Cd2HgMg3Se6 (P3m1) / HSE06 / volumetric mass density 4.849 g cm⁻³ / mean NN distance 2.606 Å / cell length a 4.293 Å / c-axis length 20.86 Å / mean Hg-site bond distance (CN = 4) 2.662 Å
Ga2GeIn2MgO8 (Cm) / r²SCAN / volumetric mass density 5.939 g cm⁻³ / mean NN distance 1.950 Å / cell length a 9.911 Å / lattice parameter b 6.447 Å / c-axis length 6.163 Å / lattice angle β of the conventional cell 122.5 °
BaSr3Sc2O6 (C2) / PBEsol / volumetric mass density 5.016 g cm⁻³ / mean NN distance 2.233 Å / cell length a 6.683 Å / lattice parameter b 10.18 Å / c-axis length 6.584 Å / lattice angle β of the conventional cell 119.9 °
FeHgPt6 (P4/mmm) / PBEsol / volumetric mass density 19.50 g cm⁻³ / mean NN distance 2.716 Å / cell length a 3.930 Å / c-axis length 7.869 Å / mean Hg-site bond distance (CN = 12) 2.838 Å